WC predicts that ordered Ba0.25Sr0.75Si2 (P-3m1) (remark: doubtful: it includes the strain energy of another functional's geometry) has an energy of mixing from BaSi2 and SrSi2 in the P-3m1 structure of 2.637 meV/atom.

RPA@r²SCAN gives ordered Ba0.5Sr0.5Si2 (P2/m) an energy of mixing from BaSi2 and SrSi2 in the P-3m1 structure of 0.191 meV/atom.